- Au2Te2Se in C2/m: hybrid DFT (HSE06) B0 86 GPa
- MgPt5 in Cmmm: EAM (force field) B0 226 GPa